Formula	System	Functional	Remark	Gibbs energy of reaction at 25 °C [kJ/mol]
aq. reaction producing H₂SO₄ + Si(GeH₃)₃(OGeH₃) from S(O)₂(OH)(OOH) + Si(GeH₃)₄	pure water as a continuum only, non-dissociated solutes at 1 mol/L	DLPNO-CCSD(T)/CBS//B3LYP-D4 plus ωB97M-V/SMD solvation	checked against only a few measurements	-425.0